Computed values

- Fr3HBr2 (space group P-3m1), keeping the Fr3HCl2 lattice: DFT (PBEsol) K0 15 GPa
- Hf4WSe6Te4 (space group P3m1): DFT-LDA (remark: doubtful: it includes the strain energy of another functional's geometry) formation energy from the elements -0.88 eV atom⁻¹
- CsRbK2Ca4As4 (space group I4mm): HSE06 hybrid DFT computed energy gap 1.93 eV
- LaAgGa2Al (space group I-4m2): LAK formation energy from the elements -0.52 eV atom⁻¹
- WV2CrN4 (space group Cmmm): MACE-MPA-0 (machine-learned potential) lowest optical phonon frequency at Γ (imaginary shown as negative) -148.1 cm⁻¹
- CaMgAuSi2 (space group I-4m2), keeping the SrMgAuSi2 lattice: DFT-LDA near-Fermi-level density of states (DOS, window half-width ≈ 0.2 eV) 0.224 states/eV per atom
- dilithium cyanamide (Li2CN2) (space group I4/mmm), (001) biaxial strain, ε = -1%: HSE06@PBE computed energy gap 4.87 eV
- Hg2Cd2S2TeSe (space group P1): SCAN0 computed energy gap 1.11 eV